Calculations on Ti on Al's site in wurtzite AlN (P63mc) (charge -1, 2 unpaired electrons) with GGA-PBEsol yield a distance from Ti to N (the 3 nearest N) of 2.02 Å, a stretching force constant between Ti and N (the 3 nearest N) of 10.3 eV/Å², a distance from Ti to N (the 4th nearest N) of 2.22 Å and a stretching force constant between Ti and N (the 4th nearest N) of 4.6 eV/Å².